Q: What does DFT-HSE06 give for LaAg3Sb2 (No. 164)?
A: The theoretical energy band gap is 0.15 eV.